Simulation summary

compound	symmetry	theory	remark	energy of mixing from In4SSeTe4 and Bi4SSeTe4 in the Cm structure [meV/atom]
Bi2 In2 S1 Se1 Te4	No. 8	LDA	doubtful: it includes the strain energy of another functional's geometry	14.20